Calculated properties

DFT (r2SCAN) run on Cs4SnTe4 [I-42m], temperature: 300, carriers: electrons, doping: 19 finished: ε∞ (AMSET input) = 4.1